DFT results

Within DFT-LDA, a neutral Pb vacancy (site 3 of 4) in Pb3SSe2 in P-1 (vs. pure elements, 24 atoms/cell) is found to have an E_f of 2.0 eV. Within vdW-DF3-opt2, Zn substituting for In (next to 2 As and 2 Sb) in In3Al3As4Sb2 in P2 (1 in 6) (remark: doubtful: it includes the strain energy of another functional's geometry) is found to have a ΔE_sub of 0.4 eV. Mg incorporated on the Sb sublattice (5-fold site) in a sheet of InSb2S4F (1 in every 8 substituted) was studied in GGA-PBEsol (remark: doubtful), where its WF equals 5.8 eV. Ba substituting for K (14-fold site) in K5PdO2I in P4/mmm (1 in 20) was studied in DFT-LDA (remark: doubtful: it includes the strain energy of another functional's geometry), where its ΔE_sub equals -0.6 eV. A neutral Sr-on-Ti antisite in Sr2TiPd3As4 in P-4m2 (simulation box of 40 atoms) was studied in r²SCAN, where its average outward breathing displacement of the defect's nearest neighbours equals 0.292 Å and its largest displacement of a host atom equals 0.295 Å. Within HSE, the (101) surface of Zr4AuAs in P4/mcc (8.4 Å film) (remark: doubtful: it includes the strain energy of another functional's geometry) is found to have a surface energy of 1.6 J/m². V8W in I4/mmm was studied in MACE-MPA-0 (machine-learned potential), where its G_Hill equals 37.54 GPa, its Young's modulus (Voigt–Reuss–Hill average) equals 105.9 GPa, its c11 equals 296.8 GPa, its c12 equals 144.1 GPa, its c13 equals 148.2 GPa and its c33 equals 301.8 GPa. Cr4Ga in I4/m was studied in HSE (remark: doubtful: the average over energy may be far from the value at the Fermi level itself, and can even change the other way), where its DOS within ~0.4 eV of EF equals 0.426 states/eV per atom.